{"formula": "NbAlPb2O6", "sg": "#225", "xc": "OFR2", "formation energy from the elements [eV/atom]": -2.26}
{"formula": "ZnCa2BaO4", "sg": "#65", "xc": "LDA", "formation energy from the elements [eV/atom]": -2.75}
{"formula": "GaFeGe", "sg": "#216", "xc": "PET-OMat-S (machine-learned potential)", "formation energy from the elements [eV/atom]": 0.04}
{"formula": "Pb3SnSe2Te2", "sg": "R3m", "xc": "rev-vdW-DF2", "remark": "doubtful: it includes the strain energy of another functional's geometry", "formation energy from the elements [eV/atom]": -0.49}
{"formula": "Hf2N", "sg": "#166", "xc": "PBEsol", "formation energy from the elements [eV/atom]": -1.27}
{"formula": "ordered Sn0.125Ge0.125Si0.75", "sg": "#38", "xc": "r2SCAN", "formation energy from the elements [eV/atom]": 0.08}
{"formula": "CaKCsH4", "sg": "#107", "xc": "RPA@r2SCAN", "remark": "doubtful: it includes the strain energy of another functional's geometry", "formation energy from the elements [eV/atom]": -0.43}
{"formula": "RhFrF6", "sg": "#148", "xc": "PBEsol", "formation energy from the elements [eV/atom]": -1.88}
{"formula": "Ag3Ni2La", "sg": "#191", "xc": "r2SCAN+rVV10", "formation energy from the elements [eV/atom]": -0.06}
{"formula": "La2LiO3H", "sg": "#71", "xc": "WC", "formation energy from the elements [eV/atom]": -2.70}
{"formula": "WMoN", "sg": "P4/nmm", "xc": "PBEsol", "formation energy from the elements [eV/atom]": -0.25}
{"formula": "In2S2Te", "sg": "#109", "xc": "LDA", "remark": "doubtful: it includes the strain energy of another functional's geometry", "formation energy from the elements [eV/atom]": -0.50}
{"formula": "ordered CdSe0.4Te0.6", "sg": "#160", "xc": "r2SCAN+rVV10", "remark": "doubtful: it includes the strain energy of another functional's geometry", "formation energy from the elements [eV/atom]": -0.57}
{"formula": "In2Al2V2Hf", "sg": "#44", "xc": "r2SCAN-L", "formation energy from the elements [eV/atom]": -0.07}
{"formula": "RhYP", "sg": "#189", "xc": "vdW-DF-cx", "remark": "doubtful: it includes the strain energy of another functional's geometry", "formation energy from the elements [eV/atom]": -1.30}
{"formula": "CaNiZn4", "sg": "P-6m2", "xc": "PBEsol", "formation energy from the elements [eV/atom]": -0.26}
{"formula": "SnCuAg", "sg": "#187", "xc": "r2SCAN", "formation energy from the elements [eV/atom]": 0.21}
{"formula": "LaMoN3", "sg": "Pmc21", "xc": "LDA", "remark": "doubtful: it relaxed to a cell whose proportions differ from the given one's by over 8%", "formation energy from the elements [eV/atom]": -1.27}
{"formula": "Al2CdTe2Se2", "sg": "#5", "xc": "r2SCAN", "formation energy from the elements [eV/atom]": -0.77}
{"formula": "RhRu", "sg": "Pm-3m", "xc": "optB88-vdW", "formation energy from the elements [eV/atom]": 0.50}
{"formula": "AuHf4C2P", "sg": "#187", "xc": "PET-OMat-S (machine-learned potential)", "formation energy from the elements [eV/atom]": -0.96}
{"formula": "GaCuSi2O6", "sg": "#155", "xc": "HSE06", "formation energy from the elements [eV/atom]": -1.92}
{"formula": "ordered Mg0.5Zn0.5Zr2", "sg": "#123", "xc": "r2SCAN", "formation energy from the elements [eV/atom]": -0.10}
{"formula": "Ti3SSe3Te2", "sg": "P3m1", "xc": "r2SCAN", "remark": "doubtful: it includes the strain energy of another functional's geometry", "formation energy from the elements [eV/atom]": -1.18}